First-principles data

* Sc2IrAl3 (space group R-3m, rhombohedral): DFT (r2SCAN) interband ε2 (3 eV) 11, interband ε2 (5 eV) 9.6
* C4H2CdN2O2 (space group C2/c): r2SCAN+rVV10 elastic constant (C46) -8.9 GPa
* Li5Cr3(PO4)4 (space group P1, triclinic): r2SCAN+U energy above hull 13 meV/atom, density 3.19 g/cm³
* La4RuCu (space group C2/c): DFT (r2SCAN) unscreened plasma energy of free electrons 2.37 eV, least unscreened plasma energy over polarisations 2.21 eV, lowest plasmon 10.28 eV, plasmonic quality −ε1/ε2 at 633 nm 0.28, sunlight absorbed by an opaque piece 37 %, daylight through a 10 nm film 23 %
* K2ThBr6 (space group P21/c, monoclinic): r2SCAN+rVV10 energy above hull 0.0 meV/atom, cohesive energy 3.90 eV/atom, density 4.10 g/cm³, formation energy with spin-orbit coupling -1.997 eV/atom
* ScAlSi (space group Cmcm, orthorhombic): DFT (r2SCAN) mean interband ε2 from 800 to 2500 nm 27
* Cu2ZnSnSe3S (space group Cm, monoclinic): DFT (r2SCAN) elastic constant (C46) 0.1 GPa
* CoPt5 (space group P4/mmm, tetragonal): DFT (r2SCAN) states at the Fermi level 1.07 per eV per atom
* Tl3Mn2HfTe6 (space group C2/m, monoclinic): r2SCAN+rVV10 magnetisation 0.30 T, spin polarisation at Fermi level 82 %
* KRu(PO4)2 (space group P-1): DFT (r2SCAN) largest spin moment within a sphere 1.46 μB
* Cs2UI2Cl4 (space group I4/mmm, tetragonal): r2SCAN+U energy of formation -2.0 eV/atom
* C10H15Cl (space group P-1): r2SCAN+rVV10 electron density of states mass 0.93 m_e, effective density of conduction states at 300 K 2.3e+19 per cm³, distance to the next conduction band 0.35 eV, hole mass 2.9 m_e, hole density of states mass 3.4 m_e, effective density of valence states at 300 K 1.6e+20 per cm³